[HSE06 on r²SCAN geometries] amorphous InGaZnO4, Ga atom (bonded to 4 O; 3.65 Å from the defect) at an O vacancy holding one H (charge +1; as H on metal; the missing O was bonded to 1 In, 1 Ga and 2 Zn; nearest metals Ga at 1.9 Å, In at 2.3 Å, Zn at 2.6 Å, Zn at 3.1 Å and In at 3.6 Å) (remark: such values missed their lab check; a learned potential made the glass; includes a lasting rearrangement of the glass): quadrupole coupling C_Q of ⁷¹Ga = 14.0 MHz
[LAK on r²SCAN geometries] amorphous Ga2O3, Ga atom (bonded to 4 O; 3.51 Å from the defect) at an O vacancy holding two H (charge +2; as one H on metal and a hydroxyl; the missing O was bonded to 3 Ga; nearest metals Ga at 1.8 Å, Ga at 1.8 Å, Ga at 2.6 Å, Ga at 3.1 Å and Ga at 3.5 Å) (remark: such values missed their lab check; a learned potential made the glass): quadrupole coupling C_Q of ⁷¹Ga = 15.8 MHz